First-principles data

compound & symmetry & case & functional & remark & result \\
\hline
cubic InN & - & electrons & HSE06+SOC & - & Seebeck coefficient α for a doping density of 1e+18/cm³ at 300 K -138 μV K⁻¹; Seebeck coefficient α for a doping density of 1e+19/cm³ at 300 K -45 μV K⁻¹ \\
double perovskite Ba2YSbO6 & Fm-3m & holes & r2SCAN+SOC & - & Seebeck coefficient α for a doping density of 1e+18/cm³ at 300 K 748 μV K⁻¹; Seebeck coefficient α for a doping density of 1e+19/cm³ at 300 K 550 μV K⁻¹; Seebeck coefficient α for a doping density of 1e+20/cm³ at 300 K 353 μV K⁻¹; Seebeck coefficient α for a doping density of 1e+21/cm³ at 300 K 166 μV K⁻¹ \\
MgAu2O4 & I41/a & holes & r2SCAN+SOC & - & Seebeck coefficient α for a doping density of 1e+18/cm³ at 300 K 646 μV K⁻¹; Seebeck coefficient α for a doping density of 1e+19/cm³ at 300 K 451 μV K⁻¹; Seebeck coefficient α for a doping density of 1e+20/cm³ at 300 K 283 μV K⁻¹; Seebeck coefficient α for a doping density of 1e+21/cm³ at 300 K 153 μV K⁻¹ \\
Be2MgSe3 & Cc & electrons & HSE06+SOC & - & Seebeck coefficient α for a doping density of 1e+18/cm³ at 300 K -371 μV K⁻¹; Seebeck coefficient α for a doping density of 1e+19/cm³ at 300 K -184 μV K⁻¹; Seebeck coefficient α for a doping density of 1e+20/cm³ at 300 K -68 μV K⁻¹ \\
alpha-BrHfN & - & electrons & r2SCAN+SOC & - & Seebeck coefficient α for a doping density of 1e+18/cm³ at 300 K -495 μV K⁻¹; Seebeck coefficient α for a doping density of 1e+19/cm³ at 300 K -297 μV K⁻¹; Seebeck coefficient α for a doping density of 1e+20/cm³ at 300 K -105 μV K⁻¹; Seebeck coefficient α for a doping density of 1e+21/cm³ at 300 K -12 μV K⁻¹ \\
alpha-YSF & P4/nmm & holes & r2SCAN+SOC & - & Seebeck coefficient α for a doping density of 1e+18/cm³ at 300 K 530 μV K⁻¹; Seebeck coefficient α for a doping density of 1e+19/cm³ at 300 K 336 μV K⁻¹; Seebeck coefficient α for a doping density of 1e+20/cm³ at 300 K 168 μV K⁻¹; Seebeck coefficient α for a doping density of 1e+21/cm³ at 300 K 69 μV K⁻¹ \\
Ag2SnSeS2 & Cmc21 & holes & HSE06+SOC & - & Seebeck coefficient α for a doping density of 1e+18/cm³ at 300 K 575 μV K⁻¹; Seebeck coefficient α for a doping density of 1e+19/cm³ at 300 K 379 μV K⁻¹; Seebeck coefficient α for a doping density of 1e+20/cm³ at 300 K 196 μV K⁻¹; Seebeck coefficient α for a doping density of 1e+21/cm³ at 300 K 72 μV K⁻¹ \\
Cu2S4W & P-42m & electrons & r2SCAN+SOC & - & Seebeck coefficient α for a doping density of 1e+18/cm³ at 300 K -577 μV K⁻¹; Seebeck coefficient α for a doping density of 1e+19/cm³ at 300 K -380 μV K⁻¹; Seebeck coefficient α for a doping density of 1e+20/cm³ at 300 K -190 μV K⁻¹; Seebeck coefficient α for a doping density of 1e+21/cm³ at 300 K -64 μV K⁻¹ \\
Zr2RuPtSb2 & I-42d & holes & r2SCAN+SOC & The undoped crystal's own electrons and holes change the coefficient by 10 μV/K or more up to 10¹⁸ per cm³ at 900 K, and the second set's often at heavier doping and lower temperature too. Those values hang on the gap, and on giving electrons and holes the same relaxation time. HSE06 gives these bands a gap of 1.59 eV & Seebeck coefficient α for a doping density of 1e+18/cm³ at 300 K 548 μV K⁻¹; Seebeck coefficient α for a doping density of 1e+19/cm³ at 300 K 354 μV K⁻¹; Seebeck coefficient α for a doping density of 1e+20/cm³ at 300 K 193 μV K⁻¹; Seebeck coefficient α for a doping density of 1e+21/cm³ at 300 K 107 μV K⁻¹ \\
S4Y2Zn & Fd-3m & holes & r2SCAN+SOC & The undoped crystal's own electrons and holes change the coefficient by 10 μV/K or more up to 10¹⁸ per cm³ at 900 K, and the second set's often at heavier doping and lower temperature too. Those values hang on the gap, and on giving electrons and holes the same relaxation time. r2SCAN usually makes a gap too narrow. HSE06 gives these bands a gap of 1.61 eV & Seebeck coefficient α for a doping density of 1e+18/cm³ at 300 K 561 μV K⁻¹; Seebeck coefficient α for a doping density of 1e+19/cm³ at 300 K 364 μV K⁻¹; Seebeck coefficient α for a doping density of 1e+20/cm³ at 300 K 185 μV K⁻¹; Seebeck coefficient α for a doping density of 1e+21/cm³ at 300 K 68 μV K⁻¹ \\
calcium ferrite-type MgAl2O4 & Pnma & holes & r2SCAN+SOC & - & Seebeck coefficient α for a doping density of 1e+18/cm³ at 300 K 761 μV K⁻¹; Seebeck coefficient α for a doping density of 1e+19/cm³ at 300 K 563 μV K⁻¹; Seebeck coefficient α for a doping density of 1e+20/cm³ at 300 K 366 μV K⁻¹; Seebeck coefficient α for a doping density of 1e+21/cm³ at 300 K 176 μV K⁻¹ \\
AgF5Ti & Immm & holes & HSE06+SOC & - & Seebeck coefficient α for a doping density of 1e+18/cm³ at 300 K 759 μV K⁻¹; Seebeck coefficient α for a doping density of 1e+19/cm³ at 300 K 561 μV K⁻¹; Seebeck coefficient α for a doping density of 1e+20/cm³ at 300 K 364 μV K⁻¹; Seebeck coefficient α for a doping density of 1e+21/cm³ at 300 K 178 μV K⁻¹ \\
LaO6PdSb & P-31c & holes & r2SCAN+SOC & The holes are so heavy that they may hop rather than move in bands, which the calculation assumes & Seebeck coefficient α for a doping density of 1e+18/cm³ at 300 K 785 μV K⁻¹; Seebeck coefficient α for a doping density of 1e+19/cm³ at 300 K 586 μV K⁻¹; Seebeck coefficient α for a doping density of 1e+20/cm³ at 300 K 388 μV K⁻¹; Seebeck coefficient α for a doping density of 1e+21/cm³ at 300 K 192 μV K⁻¹ \\
Ag2GaInSe2Te2 & C2 & holes & HSE06+SOC & - & Seebeck coefficient α for a doping density of 1e+18/cm³ at 300 K 442 μV K⁻¹; Seebeck coefficient α for a doping density of 1e+19/cm³ at 300 K 263 μV K⁻¹; Seebeck coefficient α for a doping density of 1e+20/cm³ at 300 K 124 μV K⁻¹; Seebeck coefficient α for a doping density of 1e+21/cm³ at 300 K 38 μV K⁻¹ \\
Mg3N2 & R-3c & holes & HSE06+SOC & - & Seebeck coefficient α for a doping density of 1e+18/cm³ at 300 K 551 μV K⁻¹; Seebeck coefficient α for a doping density of 1e+19/cm³ at 300 K 355 μV K⁻¹; Seebeck coefficient α for a doping density of 1e+20/cm³ at 300 K 178 μV K⁻¹; Seebeck coefficient α for a doping density of 1e+21/cm³ at 300 K 89 μV K⁻¹ \\
suredaite (PbS3Sn) & - & holes & r2SCAN+SOC & The undoped crystal's own electrons and holes change the coefficient by 10 μV/K or more up to 10¹⁸ per cm³ at 900 K, and the second set's often at heavier doping and lower temperature too. Those values hang on the gap, and on giving electrons and holes the same relaxation time. r2SCAN usually makes a gap too narrow. HSE06 gives these bands a gap of 1.56 eV & Seebeck coefficient α for a doping density of 1e+18/cm³ at 300 K 530 μV K⁻¹; Seebeck coefficient α for a doping density of 1e+19/cm³ at 300 K 333 μV K⁻¹; Seebeck coefficient α for a doping density of 1e+20/cm³ at 300 K 147 μV K⁻¹; Seebeck coefficient α for a doping density of 1e+21/cm³ at 300 K 23 μV K⁻¹ \\